Simulation summary

Calculations on monoclinic Pb₂Bi₂O₂S₃ in C2/m, monoclinic (temperature: 900, bands: hse06, doping: 19) with Boltzmann transport with scattering in proportion to the density of states (r2SCAN's bands fitted to HSE06's, with spin-orbit coupling) yield an n-type Seebeck coefficient S (10¹⁹ cm⁻³, 900 K, DOS-proportional scattering) of -322 μV/K and a S (p = 10¹⁹ cm⁻³, T = 900 K, 1/τ ∝ DOS) of 423 μV/K.
With r2SCAN, we obtain for KZn2(BO3)F2 in R32 a net magnetization of 0.0 μB/atom.
With r2SCAN, we obtain for orthorhombic Ag₂O₃ (silver(III) oxide) in Fdd2, orthorhombic a mean sound velocity (Debye average) of 2.56 km s⁻¹, a maximum sound velocity over all directions of 5.37 km s⁻¹, a minimum sound velocity over all directions of 1.75 km s⁻¹, a longitudinal acoustic impedance of the polycrystalline aggregate of 32.0 MRayl and a minimum lattice thermal conductivity at 300 K (Cahill model) of 0.87 W/m·K.
With r2SCAN, we obtain for TiNb4In in Cmmm a mean atomic volume of 18 Å³/atom.
With Meep, on r2SCAN with the gap of HSE06, we obtain for GaAlSb2 in R3m a zone efficiency of a planar lens at 532 nm of 11.7 %.
Calculations on CoIr3 in I4/mmm with PBEsol yield a maximum local magnetic moment of 1.02 Bohr magnetons, a magnetization of 0.00 T, an unsigned degree of spin polarisation at EF of 0.00 % and an energy change from FM to the most stable non-FM ordering of -4 meV per magnetic atom.
With r2SCAN, we obtain for trigonal GaTiO₃ in P-3, trigonal an a-axis lattice thermal conductivity at 300 K (r2SCAN, phonon BTE) of 15.09 W/m·K, a κL along b at 300 K (r2SCAN, phonon BTE) of 15.09 W/m·K, a c-axis phonon thermal conductivity κph at T = 300 K (Boltzmann transport equation, r²SCAN meta-GGA) of 11.34 W/m·K, a phonon mean free path at which the normalized cumulative κL reaches 0.5 (BTE with r2SCAN, T = 300 K) of 184.2 nm, a directionally averaged lattice thermal conductivity κl at 300 K for a monoisotopic composition (Peierls–Boltzmann equation, r2SCAN) of 13.90 W/m·K and a r2SCAN BTE 4ph share of heat-carrying phonon scattering at T = 300 K of 9.2 %.
With r2SCAN, we obtain for the (0001) face of hexagonal Hf₃Ti₂Al₃ in P6₃/mcm, hexagonal a surface energy per unit area of 2.0 J m-2.
With r2SCAN, we obtain for Ta2W3Re2 in I4/mmm a theoretical band gap of 0.0 eV.
With r2SCAN, we obtain for TbCu2Al3 in P6/mmm a photon-energy span of the hyperbolic band of 0.00 eV, a chroma C* of 2, a L* colour parameter of 81, a CIELAB a* of 1, a b* value of -2 and a lowest principal plasma energy of 4.18 eV.
With Boltzmann equation in PET-MAD, on a structure that the potential relaxed and DFT didn't, we obtain for trigonal Ge₂Te₃ in P-31m, trigonal (temperature: 300) a MLIP-BTE average phonon linewidth normalized by frequency at 300 K of 2.30 %, a coherence fraction κC/κL at 300 K (MLIP, BTE) of 4.00 %, a four-phonon scattering rate normalized to the total rate for heat-carrying phonons at 300 K (BTE with MLP force constants) of 5.0 % and a phonon mean free path at 50% cumulative lattice thermal conductivity at 300 K (BTE, machine-learning potential) of 43.3 nm.
Calculations on rhombohedral LiPF₆ (lithium hexafluorophosphate) in R-3, rhombohedral with r2SCAN+rVV10 yield an incompressibility of 30 GPa.